Computed values

Within B3LYP-D4/C-PCM, the second transition state in the aqueous oxidation of the Si-Ge bond of SiH(GeH3)2-GeH3 (a cluster model of SiGe) by H2O2 with F⁻ (3 further explicit waters, etchant at 1 mol/L, its parts already together, multistep oxidation; at this point: Ge-O forms, Si-Ge breaks, O-O breaks and H transfer) is found to have a Si-Ge distance (bond to the leaving group) of 2.514 Å and a magnitude of the imaginary frequency of 521 cm-1.